First-principles data

Task: estimate the SevenNet-0 (machine-learned potential) result for Pb₂HfSnO₆ (space group P4/mmm, no. 123) (P = 5 GPa).
Answer: volume per atom 14 Å3/atom

Task: estimate the DFT (LDA) result for rock-salt lithium chloride (+1% (111) biaxial strain).
Answer: static relative permittivity 11
In the lab, unstrained LiCl (NaCl type, Fm-3m) shows a static permittivity of 11.05.

Task: estimate the HSE06@PBE result for ordered Cd₀.₅Zn₀.₅S (space group R3m, no. 160).
Answer: computed direct gap E_g,dir 2.206 eV

Task: estimate the DFT (LDA) result for Ba₃Ca₃GaBiO₂ (space group P4̄m2, no. 115) (remark: doubtful).
Answer: average DOS within approximately ±0.2 eV of the Fermi level 0.230 states/eV per atom